Calculated properties

Calculations on the [Cr(C2H8NO)(OH)(H2O)4]³⁺ complex in water (octahedral, quartet, ligand bound by 1 alcohol OH, protonated at amine N and coordinated alcohol O; ligand, in any protonation state: ethanolamine) with ωB97M-V/SMD//B3LYP-D4 with no outer waters yield a WBO for the Cr–alcohol OH bond of the ligand of 0.34, a Wiberg bond index (WBI) between Cr and the hydroxo ligand of 0.65, a smallest Wiberg bond order among the Cr–OH2 bonds of 0.27 and a greatest Cr–O_w Wiberg index among the water ligands of 0.34.